First-principles data

According to r2SCAN+rVV10, α-PbO2-type TiO2 with 2 La and 1 W both substituting for Ti per 16 formula units (minimum-energy configuration among those examined, symmetry P1, at zero applied stress) (remark: not checked against measurements; the α-PbO2-type cell is partly reconstructed; the α-PbO2-type cell's phonons weren't tested) has a mean Ti–X distance (X = bonded atom) of 1.928 angstrom, an effective coordination number of Ti of 5.2, a mean W–X distance (X = bonded atom) of 1.892 angstrom, an effective coordination number of W of 5.4, a mean La–X distance (X = bonded atom) of 2.430 angstrom and an effective coordination number of La of 7. According to r2SCAN+rVV10, gadolinium-doped TiO2 anatase with interstitial hydrogen (1 Gd in place of Ti and 1 H_int in 16 formula units) (min-energy config. found, stress = 0, SG Pm) (remark: not checked against measurements) has a mean Ti–X distance (X = bonded atom) of 1.944 angstrom, an effective coordination number of Ti of 5.8, a mean Gd–X distance (X = bonded atom) of 2.205 angstrom, an effective coordination number of Gd of 5.9, a mean H–X distance (X = bonded atom) of 0.971 angstrom and an effective coordination number of H of 1.